DFT results

[r2SCAN-D4//ωB97X-D3(BJ)] gaseous Si(O)MeCl, name: chloro(methyl)oxosilicon (remark: not checked against measurements): VIE = 10.47 eV, AIE = 9.97 eV, adiabatic electron affinity (AEA) = 1.17 eV, vertical photodetachment energy of the anion = 2.22 eV
[B2GP-PLYP-D3(BJ)//ωB97X-D3(BJ)] gaseous Al(MeCp), name: (methylcyclopentadienyl)aluminium (remark: not checked against measurements): VIE = 7.75 eV, AIE = 7.43 eV
[ωB97M-V//ωB97X-D3(BJ)] gaseous VCl3(NHMe), name: trichloro(methylamido)vanadium (remark: not checked against measurements; the double hybrid and the other functionals disagree): VIE = 9.04 eV
[PBE0-D3(BJ)//ωB97X-D3(BJ)] gaseous AlF, name: aluminium monofluoride: VIE = 9.65 eV, AIE = 9.59 eV
[ωB97M-V//ωB97X-D3(BJ)] gaseous CuMe, name: methylcopper (remark: not checked against measurements): VIE = 8.71 eV, AIE = 8.58 eV, vertical first electron affinity = 0.27 eV, adiabatic electron affinity (AEA) = 0.31 eV, vertical photodetachment energy of the anion = 0.34 eV
[PBE0-D3(BJ)//ωB97X-D3(BJ)] gaseous InMe2(OMe), name: methoxodimethylindium (remark: not checked against measurements): VIE = 8.90 eV, AIE = 8.07 eV, adiabatic electron affinity (AEA) = 0.51 eV, vertical photodetachment energy of the anion = 1.33 eV
[PBE0-D3(BJ)//ωB97X-D3(BJ)] gaseous BF3(OH2), name: aquatrifluoroboron (remark: not checked against measurements): VIE = 13.61 eV, first adiabatic ionization energy (cation fragmented but still loosely held together) = 12.00 eV, adiabatic EA with the anion optimized to a complex of weakly interacting fragments = 0.11 eV
[r2SCAN-D4//ωB97X-D3(BJ)] gaseous GaMe2(NCO), name: (isocyanato)dimethylgallium (remark: not checked against measurements): VIE = 9.39 eV, AIE = 9.10 eV, adiabatic electron affinity (AEA) = 0.61 eV, vertical photodetachment energy of the anion = 1.61 eV
[PBE0-D3(BJ)//ωB97X-D3(BJ)] gaseous SbCl2, name: antimony dichloride (remark: not checked against measurements): VIE = 8.41 eV, AIE = 8.33 eV, vertical first electron affinity = 1.58 eV
[B2GP-PLYP-D3(BJ)//ωB97X-D3(BJ)] gaseous AlH(NMe2), name: (dimethylamido)hydridoaluminium (remark: not checked against measurements): VIE = 7.51 eV, AIE = 6.61 eV, vertical first electron affinity = 0.57 eV, adiabatic electron affinity (AEA) = 0.94 eV, vertical photodetachment energy of the anion = 1.22 eV
[CCSD(T)//ωB97X-D3(BJ)] gaseous InMe(NMe2), name: (dimethylamido)(methyl)indium (remark: not checked against measurements): VIE = 7.19 eV, AIE = 6.13 eV, vertical first electron affinity = 1.20 eV, adiabatic electron affinity (AEA) = 1.66 eV, vertical photodetachment energy of the anion = 1.90 eV
[r2SCAN-D4//ωB97X-D3(BJ)] gaseous Rh(CO)4, name: tetracarbonylrhodium (remark: not checked against measurements): VIE = 7.73 eV, AIE = 6.99 eV, vertical first electron affinity = 2.15 eV, adiabatic electron affinity (AEA) = 2.91 eV, vertical photodetachment energy of the anion = 3.61 eV
[PBE0-D3(BJ)//ωB97X-D3(BJ)] gaseous RhH(PF3)2, name: hydridobis(trifluorophosphine)rhodium (remark: not checked against measurements): VIE = 8.84 eV, AIE = 7.92 eV, vertical first electron affinity = 1.18 eV, adiabatic electron affinity (AEA) = 1.76 eV, vertical photodetachment energy of the anion = 2.42 eV
[B2GP-PLYP-D3(BJ)//ωB97X-D3(BJ)] gaseous GaMe2(CH2tBu), name: dimethyl(neopentyl)gallium: VIE = 8.94 eV
[r2SCAN-D4//ωB97X-D3(BJ)] gaseous NbO(NH2), name: amidooxoniobium (remark: not checked against measurements): VIE = 7.09 eV, AIE = 6.85 eV, vertical first electron affinity = 0.75 eV
[r2SCAN-D4//ωB97X-D3(BJ)] gaseous Fe(CO)3(SMe2), name: tricarbonyl(dimethyl sulfide)iron (remark: not checked against measurements; a ground state's spin is unsure): VIE = 7.41 eV, AIE = 6.83 eV, vertical first electron affinity = 0.99 eV, adiabatic electron affinity (AEA) = 1.65 eV
[B2GP-PLYP-D3(BJ)//ωB97X-D3(BJ)] gaseous LaO(OH), name: hydroxooxolanthanum (remark: not checked against measurements): VIE = 8.60 eV, AIE = 8.22 eV, vertical first electron affinity = 0.64 eV, adiabatic electron affinity (AEA) = 0.66 eV, vertical photodetachment energy of the anion = 0.74 eV
[B2GP-PLYP-D3(BJ)//ωB97X-D3(BJ)] gaseous NbBr2, name: niobium dibromide (remark: not checked against measurements): VIE = 8.18 eV, AIE = 7.83 eV, vertical first electron affinity = 1.34 eV
[CCSD(T)//ωB97X-D3(BJ)] gaseous P4, name: tetraphosphorus: VIE = 9.72 eV
[B2GP-PLYP-D3(BJ)//ωB97X-D3(BJ)] gaseous B(SiMe3)Cl2, name: dichloro(trimethylsilyl)borane (remark: not checked against measurements): VIE = 9.63 eV, AIE = 8.74 eV, vertical first electron affinity = 0.12 eV, adiabatic electron affinity (AEA) = 0.54 eV, vertical photodetachment energy of the anion = 1.09 eV
[PBE0-D3(BJ)//ωB97X-D3(BJ)] gaseous BOBr, name: bromooxoboron (remark: not checked against measurements): VIE = 11.94 eV, AIE = 11.86 eV, adiabatic electron affinity (AEA) = 0.51 eV, vertical photodetachment energy of the anion = 2.30 eV
[B2GP-PLYP-D3(BJ)//ωB97X-D3(BJ)] gaseous InH2(OH2), name: aquadihydridoindium (remark: not checked against measurements): VIE = 6.95 eV, AIE = 5.72 eV, vertical first electron affinity = 0.44 eV, adiabatic EA with the anion optimized to a complex of weakly interacting fragments = 1.50 eV, negative-ion vertical detachment energy (ion made up of loosely held fragments) = 2.22 eV
[CCSD(T)//ωB97X-D3(BJ)] gaseous SnH2(OMe2), name: (dimethyl ether)dihydridotin (remark: not checked against measurements): VIE = 7.93 eV, AIE = 7.35 eV, adiabatic EA with the anion optimized to a complex of weakly interacting fragments = 0.73 eV, negative-ion vertical detachment energy (ion made up of loosely held fragments) = 1.37 eV
[CCSD(T)//ωB97X-D3(BJ)] gaseous Cu(OAc), name: (acetato)copper (remark: not checked against measurements): VIE = 9.15 eV, AIE = 8.71 eV, vertical first electron affinity = 0.83 eV, adiabatic electron affinity (rearranged anion) = 1.07 eV, vertical detachment energy of the rearranged anion = 1.93 eV